Ge3TeSe2 [P-3m1, No. 164]
functional: DFT-PBEsol
bulk modulus: 27 GPa

CuV2O6 [P-1, No. 2]
functional: r2SCAN+U
volume: 12 A^3/atom

Cd2SnSiP4 [I-4, No. 82], (101)-oriented surface
functional: DFT (r2SCAN)
surface energy σ: 0.8 J m-2

α-CuInSe2, S interstitial defect (S_i)
functional: the study of a defect (r2SCAN, against HSE06's band edges)
mid-gap defect formation energy in the most favourable chemical-potential limit: 1.80 eV
midgap interstitial formation energy E_form relative to the elemental phase: 1.63 eV

Ba4Sn3O10 [Cmce, No. 64], (010)-oriented surface
functional: DFT (r2SCAN)
ionisation energy: 4.5 eV

Sr5Mn5O13 [P4/m], (100) surface, on: cation
functional: DFT (r2SCAN)
remark: with the H2O split
E_ads(H2O) on a metal or metalloid ion: -1.48 eV

Ba2RhZn [P63/mmc, No. 194]
functional: r2SCAN+rVV10
volumetric mass density: 5.25 g/cm³
ΔE vs. competing phases: -32 meV per atom
E_coh: 3.31 eV/atom
DOS at E_F: 0.76 per eV per atom

Sr2Bi [I4/mmm, No. 139], (101)-oriented surface
functional: DFT (r2SCAN)
surface energy σ: 0.5 J m-2

Ag3Ge5P6 [I-43m], interstitial S
functional: the study of a defect (r2SCAN, against HSE06's band edges)
mid-gap defect formation energy in the most favourable chemical-potential limit: 1.17 eV
midgap interstitial formation energy E_form relative to the elemental phase: 0.59 eV

La2Pt3GaSi4 [P-4m2, No. 115]
functional: DFT (r2SCAN)
volume: 18 A^3/atom

Ta2NbC2 [R-3m, No. 166]
functional: DFT (r2SCAN)
modulus of elasticity in shear: 173 GPa
Young's modulus E: 430 GPa

Sn15IrTe16 [Im-3m, No. 229]
functional: r2SCAN+rVV10
modulus of elasticity in shear: 28 GPa
Young's modulus E: 69 GPa